DFT results

transition-state theory on r2SCAN+rVV10 (no better than guessing on published processes) predicts that the initial uptake of bis(hexafluoroacetylacetonato)copper with no inhibitor on Cu(111) (clean) vs. a-SiO2 (4.1 OH nm⁻²) (partial pressure of the precursor: 10 Pa) (remark: this method missed its lab check on sticking probabilities; first steps on ideal surfaces, not a film's selectivity; one patch of a glass that a learned potential made; the slab has a lower form; this approach missed its lab check on selectivity; uptake on Cu(111) may be too high) has a log10 of the ratio of the uptake rate on Cu(111) to that on SiO2 at 250 °C of 2.9 and a log10 of the ratio of the uptake rate on Cu(111) to that on SiO2 at 350 °C of 2.6.